{"compound": "(101) face of α-cristobalite (SiO2) bearing 4.9 single silanols (≡Si–OH) per square nanometre", "system": "reaction O-SnMe3* + H2O → O-SnMe2(OH)* + CH4 (co-reactant's ligand exchange; following O-H* + SnMe4 → O-SnMe3* + CH4; the grafted Sn is bonded to one O of the surface), simulation cell of area 1.63 nm²", "method": "transition-state theory on HSE06-D3(BJ)//r²SCAN+rVV10", "remark": "r2SCAN+rVV10 missed its lab check on barriers", "base-10 logarithm of the forward reaction rate constant (s⁻¹) from the adsorbed complex at 300 °C": -0.4, "base-10 logarithm of the forward reaction rate constant (s⁻¹) from the adsorbed complex at 400 °C": 1.6}